First-principles data

When the vapor-phase oxidative addition (OA) step RhCl(CO) + HBr → RhHBrCl(CO) is calculated with ωB97X-D3(BJ), the Hirshfeld charge on the Rh in the first reactant is 0.40 e, the Br-H distance (reacting bond in the second reactant) is 1.42 Å, the Br-H Mayer bond order (reacting bond in the second reactant) is 0.99 and the Hirshfeld charge on the Br in the second reactant is -0.10 e.